Rh₅InAl₄ in P4/mmm; r²SCAN; Rh 4d PDOS at EF (states/eV/Rh atom): 0.33; In 5s PDOS at EF (states/eV/In atom): 0.011; In 5p PDOS at EF (states/eV/In atom): 0.20; Al 3p PDOS at EF (states/eV/Al atom): 0.13
SrCa2MgPd in P4/mmm; r²SCAN; Sr 4d PDOS at EF (states/eV/Sr atom): 0.82; Ca 3d PDOS at EF (states/eV/Ca atom): 0.41; Pd 4d PDOS at EF (states/eV/Pd atom): 0.068
Ca2Pd2Ga in C2/c; r²SCAN; Ca 3d PDOS at EF (states/eV/Ca atom): 0.14; Pd 4d PDOS at EF (states/eV/Pd atom): 0.078; Ga 4s PDOS at EF (states/eV/Ga atom): 0.025; Ga 4p PDOS at EF (states/eV/Ga atom): 0.43
Pu3SnC in Pm-3m; r²SCAN; Pu 6d PDOS at EF (states/eV/Pu atom): 0.18; Pu 5f PDOS at EF (states/eV/Pu atom): 1.60; Sn 5s PDOS at EF (states/eV/Sn atom): 0.002; Sn 5p PDOS at EF (states/eV/Sn atom): 0.17; C 2p PDOS at EF (states/eV/C atom): 0.025
Mg₅Pd₃Zn in P6₃/mcm; r²SCAN; Pd 4d PDOS at EF (states/eV/Pd atom): 0.15; Zn 3d PDOS at EF (states/eV/Zn atom): 0.006
Zr₂Ag₃ in P4/nmm; r²SCAN; Zr 4d PDOS at EF (states/eV/Zr atom): 0.55; Ag 4d PDOS at EF (states/eV/Ag atom): 0.024
Pt₂O₃ (diplatinum trioxide) in Cmmm; r²SCAN; Pt 5d PDOS at EF (states/eV/Pt atom): 0.52; O 2p PDOS at EF (states/eV/O atom): 0.16
YBiTe in P4/nmm; r²SCAN+rVV10; Y 4d PDOS at EF (states/eV/Y atom): 0.083; Bi 6s PDOS at EF (states/eV/Bi atom): 0.012; Bi 6p PDOS at EF (states/eV/Bi atom): 0.18; Te 5s PDOS at EF (states/eV/Te atom): 0.001; Te 5p PDOS at EF (states/eV/Te atom): 0.074
PrNiC₂ in Amm2; r²SCAN; Pr 5d PDOS at EF (states/eV/Pr atom): 0.76; Ni 3d PDOS at EF (states/eV/Ni atom): 0.39; C 2p PDOS at EF (states/eV/C atom): 0.18
BaInGa₂ in Pnma; r²SCAN; Ba 5d PDOS at EF (states/eV/Ba atom): 0.41; In 5s PDOS at EF (states/eV/In atom): 0.036; In 5p PDOS at EF (states/eV/In atom): 0.22; Ga 4s PDOS at EF (states/eV/Ga atom): 0.026; Ga 4p PDOS at EF (states/eV/Ga atom): 0.33
Ti₂Rh₃Zn₂ in C2/m; r²SCAN; Ti 3d PDOS at EF (states/eV/Ti atom): 0.52; Rh 4d PDOS at EF (states/eV/Rh atom): 0.25; Zn 3d PDOS at EF (states/eV/Zn atom): 0.008
TaPt12Al3 in P4/mmm; r²SCAN; Ta 5d PDOS at EF (states/eV/Ta atom): 0.11; Pt 5d PDOS at EF (states/eV/Pt atom): 0.54; Al 3p PDOS at EF (states/eV/Al atom): 0.062
TlNp₂F₈ in C2/m; r²SCAN+U; Tl 6s PDOS at EF (states/eV/Tl atom): 0.003; Tl 6p PDOS at EF (states/eV/Tl atom): 0.009; Np 6d PDOS at EF (states/eV/Np atom): 0.031; Np 5f PDOS at EF (states/eV/Np atom): 3.95; F 2p PDOS at EF (states/eV/F atom): 0.047
Sc₅Ru₄Ga in P4/mmm; r²SCAN; Sc 3d PDOS at EF (states/eV/Sc atom): 0.45; Ru 4d PDOS at EF (states/eV/Ru atom): 0.42; Ga 4s PDOS at EF (states/eV/Ga atom): 0.032; Ga 4p PDOS at EF (states/eV/Ga atom): 0.43
Ag₂BiSbTe₄ in I4̄m2; r²SCAN+rVV10; Ag 4d PDOS at EF (states/eV/Ag atom): 0.054; Bi 6s PDOS at EF (states/eV/Bi atom): 0.025; Bi 6p PDOS at EF (states/eV/Bi atom): 0.26; Sb 5s PDOS at EF (states/eV/Sb atom): 0.030; Sb 5p PDOS at EF (states/eV/Sb atom): 0.45; Te 5s PDOS at EF (states/eV/Te atom): 0.017
Y₂CuAl₈ in P4/mmm; r²SCAN; Y 4d PDOS at EF (states/eV/Y atom): 0.45; Cu 3d PDOS at EF (states/eV/Cu atom): 0.14; Al 3p PDOS at EF (states/eV/Al atom): 0.23